Compound, Space group, Theory, Sommerfeld constant γ [mJ/(mol K²)]
Sc8C2N3, C2/m, PBEsol with the coupling to phonons, 47.13